DFT results

Compound; Symmetry; System; Functional; Remark; Work function [eV]
RhMnSrGe2; -; thin (100)-oriented layer, about 8 Å thick, with Ti for the outermost Mn; HISS; doubtful; 3.73
GaPd5Pt6(001) slab; Immm; 5.8 Å film; PBEsol; -; 5.42
NbVO4(010) slab; Cmm2; 10.0 Å film; optB88-vdW; -; 4.99
TaNb2; I4/mmm; (001) surface, 9.8 Å film; PBEsol; -; 3.74
Ag2Au8Sc(100) slab; C2/m; 14.3 Å film; HSE06; -; 4.24
PtCuZn3; C2/c; (001) surface, 4.3 Å film; r2SCAN; -; 4.58
SnPdS(010) slab; Pca2_1; 18.3 Å film; PBEsol; -; 4.14
Co2Ru5(11-20) slab; R-3m; 5.3 Å film; PBEsol; -; 4.60
PtPdGe(100) slab; I-4m2; 6.0 Å film; rVV10; doubtful: the k-mesh, or the interpolation on it, may be too coarse; 4.86
Ni2TaTe3; P2_1/m; 2D sheet, 1 layer; LDA; -; 4.73
RhCoZnAl; F-43m; (110) surface, 6.2 Å film; HSE12s; doubtful; 4.67
Cu3Au2Pt2(010) slab; P-1; 10.7 Å film; r2SCAN; -; 5.14